r2SCAN+U run on betaII-dilithium manganese silicate finished: energy of formation = -2.63 eV/atom
r2SCAN+rVV10 run on 3R-tantalum disulphide finished: energy of formation = -1.21 eV/atom; vs expt.: TaS2 (phase not stated): formation enthalpy = -354 kJ/mol (298.15 K)
r2SCAN+rVV10 run on hexagonal Cl2 F1 Pr1 (No. 194) finished: energy of formation = -3.30 eV/atom
r2SCAN+U+rVV10 run on Co(H3PO4)2(H2PO4)2 (P-1) finished: energy of formation = -1.73 eV/atom
DFT-r2SCAN run on monoclinic TbCOB (No. 8) finished: energy of formation = -3.24 eV/atom
DFT-r2SCAN run on monoclinic F11 Na1 Pd1 Zr2 (No. 12) finished: energy of formation = -3.39 eV/atom
DFT-r2SCAN run on monoclinic Cu2 Hg1 S3 Sn1 Te1 (No. 8) finished: energy of formation = -0.31 eV/atom
DFT-r2SCAN run on trigonal As2 Be2 Mg1 (No. 164) finished: energy of formation = -0.44 eV/atom
r2SCAN+U run on monoclinic Mn2 Na3 O6 Sb1 (No. 12) finished: energy of formation = -1.97 eV/atom
r2SCAN+U run on KTl2MoF6 (Fm-3m) finished: energy of formation = -2.52 eV/atom
DFT-r2SCAN run on monoclinic Cu2 Hg1 S3 Si1 Te1 (No. 8) finished: energy of formation = -0.38 eV/atom
DFT-r2SCAN run on ZnSc4N3 (P63/mmc) finished: energy of formation = -1.67 eV/atom
DFT-r2SCAN run on VSbO5 (C2/c) finished: energy of formation = -1.98 eV/atom
DFT-r2SCAN run on tetragonal Au1 O1 Se1 Y1 (No. 129) finished: energy of formation = -2.01 eV/atom
r2SCAN+rVV10 run on monoclinic P6 Sr3 U1 Y2 (No. 12) finished: energy of formation = -1.47 eV/atom
DFT-r2SCAN run on Bi12RuO20 (I23) finished: energy of formation = -1.23 eV/atom
DFT-r2SCAN run on Hf3GaC2 (P63/mmc) finished: energy of formation = -0.95 eV/atom
DFT-r2SCAN run on monoclinic Ba1 Fe2 S3 (No. 6) finished: energy of formation = -1.24 eV/atom
r2SCAN+U run on rhombohedral Ca1 F6 Ni1 (No. 148) finished: energy of formation = -2.59 eV/atom
r2SCAN+rVV10 run on TaNi2Te3 (P21/m) finished: energy of formation = -0.38 eV/atom
r2SCAN+rVV10 run on rhombohedral Cs1 Lu1 S2 (No. 166) finished: energy of formation = -2.12 eV/atom
DFT-r2SCAN run on stannite Cu2ZnSiS4 (I-42m) finished: energy of formation = -0.68 eV/atom
r2SCAN+U run on triclinic Ga1 Ni1 O3 (No. 2) finished: energy of formation = -1.50 eV/atom
DFT-r2SCAN run on orthorhombic Nb2 O4 Sr1 (No. 57) finished: energy of formation = -2.89 eV/atom
DFT-r2SCAN run on NiRhP (P-62m) finished: energy of formation = -0.64 eV/atom
r2SCAN+U run on trigonal Mo1 O6 Ta2 (No. 162) finished: energy of formation = -2.73 eV/atom
r2SCAN+rVV10 run on rhombohedral Bi1 I6 In1 K2 (No. 146) finished: energy of formation = -0.95 eV/atom
DFT-r2SCAN run on orthorhombic B1 F22 K3 Na4 Si3 (No. 44) finished: energy of formation = -3.35 eV/atom
DFT-r2SCAN run on trigonal Bi1 Ir2 O6 (No. 162) finished: energy of formation = -0.94 eV/atom
DFT-r2SCAN run on spinel cadmium selenochromite finished: energy of formation = -0.84 eV/atom
r2SCAN+rVV10 run on orthorhombic Au1 Ba1 Se1 Te2 Y1 (No. 63) finished: energy of formation = -1.55 eV/atom
DFT-r2SCAN run on orthorhombic Ca3 Ga2 Ni2 (No. 57) finished: energy of formation = -0.41 eV/atom